DFT results

- YScSe2 (R-3m, rhombohedral): DFT-PBEsol density of states within about 0.4 eV of the Fermi level 0.539 states/eV per atom
- La4Pt3Cu (Pmm2): r2SCAN+SOC density of states within about 0.4 eV of the Fermi level 0.753 states/eV per atom
- Nb3S4 (P63/m): GFN1-xTB (tight binding) density of states within about 0.4 eV of the Fermi level 0.947 states/eV per atom
- YHfTiRh3 (I4/mmm): DFT (r2SCAN) density of states within about 0.4 eV of the Fermi level 0.709 states/eV per atom, energy of mixing from YHf2Rh3 and YTi2Rh3 in the P4/mmm structure 11.32 meV/atom
- Ca3Mg7Zn2 (C2/m, monoclinic), neutral H at an interstitial site, supercell of 36 atoms: DFT (r2SCAN) (remark: doubtful: the cell, or its vacuum, may be too small for this result) density of states within about 0.4 eV of the Fermi level 0.523 states/eV per atom
- Ni10PbSiAs2 (I4/mmm, tetragonal): DFT-PBEsol density of states within about 0.4 eV of the Fermi level 0.561 states/eV per atom, highest zone-centre vibration of the computed cell 324.0 cm⁻¹
- HfCrAlC (P-6m2, hexagonal), Al-site Zn (next to 6 Al and 6 Cr), site fraction 1/8: hybrid DFT (HSE06) density of states within about 0.4 eV of the Fermi level 0.260 states/eV per atom, spin polarisation near the Fermi level -12.74 %, net spin moment of the cell 15.88 μB, largest spin moment on one atom 2.287 μB
- TiZn (P4/mmm, tetragonal), Ti-site Mn, site fraction 1/16: DFT (r2SCAN) density of states within about 0.4 eV of the Fermi level 0.559 states/eV per atom, spin polarisation near the Fermi level 1.23 %, net spin moment of the cell 4.238 μB, largest spin moment on one atom 3.814 μB
- LaRuSn3 (I4mm, tetragonal), Sn-site In (6-fold site), site fraction 1/15: DFT-PBEsol density of states within about 0.4 eV of the Fermi level 0.462 states/eV per atom
- MoVS3Se (Pmm2, orthorhombic), neutral vacancy on the S sublattice (site 2 of 3), supercell of 24 atoms: HSE06+D3(BJ) density of states within about 0.4 eV of the Fermi level 0.261 states/eV per atom
- ScSbSeTe2 (C2/m), neutral Se vacancy (next to 6 Sc), 30-atom cell: r2SCAN+D3(BJ) density of states within about 0.4 eV of the Fermi level 0.249 states/eV per atom
- ZrS (P4/nmm), Br substituting for S, 1 in 16: DFT-PBEsol density of states within about 0.4 eV of the Fermi level 0.578 states/eV per atom